formula	space group	system	theory	remark	result
Cu15Sc7Ir8O30	C2/m	(20-1) surface	r2SCAN	may be polar	surface energy σ 1.3 J/m2
I9OsRe2	P21/m	-	HSE06	-	calculated minimum direct band gap 1.10 eV; bandgap calculated with spin–orbit coupling (SOC) 1.07 eV